Simulation summary

- Hf6NO (space group R-3), at 3 GPa: r²SCAN DOS within ~0.2 eV of E$_{F}$ 0.409 states/eV per atom
- Ce$_{2}$CuRuSi$_{2}$ (space group P$\bar{4}$m2), +0.75% biaxial strain in the (001) plane: PBEsol (remark: doubtful) DOS within ~0.2 eV of E$_{F}$ 2.359 states/eV per atom
- Sr$_{2}$FeCuP$_{2}$ (space group P$\bar{6}$m2): LAK (remark: not the ground state) DOS within ~0.2 eV of E$_{F}$ 0.349 states/eV per atom, spin polarization around the Fermi energy -86.51 %, highest spin magnetic moment among all atomic sites 3.107 μ_B
- NbCoGa (space group P$\bar{6}$2m), on the lattice of NbCoSn: r²SCAN DOS within ~0.2 eV of E$_{F}$ 0.790 states/eV per atom